crystal  symmetry  system  theory  result
Sr3Ca3Pt3Ag2Au  C2, monoclinic  +1.2% (100) biaxial strain  GGA-PBEsol  lowest zone-center optical phonon frequency (negative if imaginary) 50.45 cm⁻¹
KBaHgBi  F-43m, cubic  -  GGA-PBEsol  lowest zone-center optical phonon frequency (negative if imaginary) 38.81 cm⁻¹; ne − no 0.000
Sn2PbGeSe2Te2  Pm, monoclinic  -0.8% (001) biaxial strain  r²SCAN+rVV10  lowest zone-center optical phonon frequency (negative if imaginary) 23.64 cm⁻¹
Ba2BN2Br  R-3m  -  GGA-PBEsol  lowest zone-center optical phonon frequency (negative if imaginary) 39.75 cm⁻¹; mean electronic dielectric constant ε∞ 3.851; lattice thermal conductivity (κxx + κyy + κzz)/3 at room temperature 2.915 W/m-K; lattice contribution to the thermal conductivity normal to the c axis at room temperature 3.564 W/m-K; c-axis κ_lat at room temperature 1.616 W/m-K; mean phonon thermal conductivity κph at room temperature, excluding phonon-isotope scattering 2.932 W/m-K
ordered Mg0.25Cd0.75S0.25Se0.75  R3m, rhombohedral  -1% (0001) biaxial strain  GGA-PBEsol  lowest zone-center optical phonon frequency (negative if imaginary) 27.78 cm⁻¹
GdGa3O6  R3, rhombohedral  -1.2% uniaxial deformation along [0001]  r²SCAN  lowest zone-center optical phonon frequency (negative if imaginary) 125.3 cm⁻¹
GaBNSb  P3m1, trigonal  -  PET-OMat-S (machine-learned potential)  lowest zone-center optical phonon frequency (negative if imaginary) 71.18 cm⁻¹
chalcopyrite CuGaTe2  -  +2% uniaxial deformation along [100]  r²SCAN  lowest zone-center optical phonon frequency (negative if imaginary) 59.67 cm⁻¹
VRuPtAu  Pmmm, orthorhombic  -3% (100) biaxial strain  GGA-PBEsol  lowest zone-center optical phonon frequency (negative if imaginary) -51.89 cm⁻¹
CaCu2Al  P63/mmc, hexagonal  -  GGA-PBEsol  lowest zone-center optical phonon frequency (negative if imaginary) 56.09 cm⁻¹; basal-plane resistivity due to electron-phonon scattering at room temperature 5.162 μΩ·cm; 300 K lattice-scattering resistivity along c 19.40 μΩ·cm; λe-ph 0.296; electron mean free path at room temperature 14.82 nm
tetragonal SiS2  -  -  PET-OMAD-S (machine-learned potential)  lowest zone-center optical phonon frequency (negative if imaginary) 112.5 cm⁻¹
PtS2Cl2  C2/m, monoclinic  -  vdW-DF-cx  lowest zone-center optical phonon frequency (negative if imaginary) 104.6 cm⁻¹
Si5C  P3m1, trigonal  -0.8% (0001) biaxial strain  Tersoff (force field)  lowest zone-center optical phonon frequency (negative if imaginary) 125.4 cm⁻¹
In5N2P2As  R3m, rhombohedral  -  MACE-MPA-0 (machine-learned potential)  lowest zone-center optical phonon frequency (negative if imaginary) 33.87 cm⁻¹
Hf2NbGe  P4/mmm, tetragonal  -  HSE  lowest zone-center optical phonon frequency (negative if imaginary) 95.24 cm⁻¹
BeZn3Te4  P-43m, cubic  +1.5% (111) biaxial strain  r²SCAN  lowest zone-center optical phonon frequency (negative if imaginary) 60.57 cm⁻¹; mean electronic dielectric constant ε∞ 7.604; isotropically averaged refractive index n(λ → ∞) 2.757; ne − no -0.029
AuCu2SbS4  I-42m, tetragonal  +1% uniaxial deformation along [001]  PET-MAD-S 1.6 (machine-learned potential)  lowest zone-center optical phonon frequency (negative if imaginary) -32.30 cm⁻¹
BaSeI  Immm, orthorhombic  -  r²SCAN  lowest zone-center optical phonon frequency (negative if imaginary) 40.44 cm⁻¹; lattice thermal conductivity (κxx + κyy + κzz)/3 at room temperature 1.492 W/m-K; mean phonon thermal conductivity κph at room temperature, excluding phonon-isotope scattering 1.494 W/m-K
ordered Cd0.5Zn0.5SnTe2  C2/m, monoclinic  -  PET-MAD-S 1.6 (machine-learned potential)  lowest zone-center optical phonon frequency (negative if imaginary) -28.22 cm⁻¹
ZrSe3  P21/m, monoclinic  -1.5% (001) biaxial strain  r²SCAN+D3(BJ)  lowest zone-center optical phonon frequency (negative if imaginary) 46.04 cm⁻¹
KYSe2  R-3m, rhombohedral  -  GGA-PBEsol  lowest zone-center optical phonon frequency (negative if imaginary) 101.5 cm⁻¹
Au2Pd2SnSb  R3m  -  GGA-PBEsol  lowest zone-center optical phonon frequency (negative if imaginary) 58.53 cm⁻¹
Ba2MgIn3  Cm, monoclinic  +1.5% (001) biaxial strain  GGA-PBEsol  lowest zone-center optical phonon frequency (negative if imaginary) 57.57 cm⁻¹
ordered ZnSn0.5Si0.5As2  I-42m, tetragonal  P = 0.5 GPa  GGA-PBEsol  lowest zone-center optical phonon frequency (negative if imaginary) 62.63 cm⁻¹